First-principles data

[MS1] SrTa₃O₆ (R3m, #160), Sr-site Ba, 1 in 5 (remark: doubtful: it includes the strain energy of another functional's geometry): energy of substitution = 0.0 eV
[r2SCAN meta-GGA] MgLaRu (P-62m): atomic volume = 22 Å³ per atom
[r²SCAN+D3(BJ)-ATM] CaNb₂O₆ (010) (C2/m, #12), 5.7 Å film: calculated energy gap = 3.8 eV
[r²SCAN+SOC] Zr₅C₄N (Immm, #71): calculated energy gap = 0.0 eV
[DFT-LDA] HfVS₂Se₂, 2D sheet: work function = 5.6 eV
[DFT-LDA] Zr3GeSi (Cmmm): mean density of states in a window of roughly ±0.4 eV centred on EF = 0.732 states/eV per atom
[HSE06 hybrid DFT] Li₄CaSb₂ (112̄0) (R3̄m, #166), 9.3 Å film: surface formation energy = 0.6 J/m^2
[rev-vdW-DF2] B11 TiAu, Ti-site Na, 25% Na: mean density of states in a window of roughly ±0.4 eV centred on EF = 1.095 states/eV per atom